LaAuTe in F-43m / GGA-PBE / volume: 34 Å³ per atom
ordered Zr₀.₅Ti₁.₅Sb in P-3m1 / r²SCAN / volume: 19 Å³ per atom